First-principles data

1. Mg₂Pt₃Si (space group R3̄m): HSE06 theoretical band gap 0.00 eV
2. NiP₃Si₂ (space group Cm): OFR2 reflectance at 589 nm 38.21 %, refractive index at 589 nm 3.455, extinction coefficient at 589 nm 1.587, refractive index at 193 nm 1.572, extinction coefficient at 193 nm 2.619
3. Co₄DyPb₄Sn₂ (space group I4̄2m): PBE energy of formation -0.01 eV/atom
4. AuSnP (space group C2): r2SCAN mean distance from the P site to its 4 nearest neighbours 2.412 Å
5. Cl₂Po (space group P4/mmm), input structure in space group P4/mmm: r2SCAN+SOC (remark: doubtful: it includes the strain energy of another functional's geometry) energy of formation -0.45 eV/atom
6. GaIn₃SSe₃ (space group Cm), (100) plane strained biaxially by +1%: v2-sregTM theoretical band gap 0.78 eV
7. AlCd₂LiTe₄ (space group I4̄2m): r2SCAN volume 32.5 Å³/atom
8. Ru₇Ti₂ (space group Fmmm), ε_[001] = +0.5%, uniaxial: PBEsol density of states within about 0.2 eV of the Fermi level 1.260 states/eV per atom, energy relative to the unstrained cell 0.270 meV/atom, uniaxial stress, positive in tension 1.131 GPa
9. CdI2-type silicon disulfide: RPA@r2SCAN energy relative to the C2/m structure -153.7 meV/atom
10. C₂InV₅ (space group Immm), constrained to the V₅AlC₂ lattice: r2SCAN density of states within about 0.2 eV of the Fermi level 0.475 states/eV per atom
11. C₂₂H₁₂Se₄ (space group P1̄): rev-vdW-DF2 (remark: doubtful: it includes the strain energy of another functional's geometry) energy of formation 0.13 eV/atom
12. GaHfSb₂Zr₅ (space group Amm2), (001) plane strained biaxially by -1%: r2SCAN lattice constant a 3.888 Å, lattice constant b 13.05 Å, lattice constant c 7.660 Å, density 8.099 g/cm³, mean distance to the nearest neighbour 2.850 Å, shortest distance from Hf to its first shell of neighbours 2.682 Å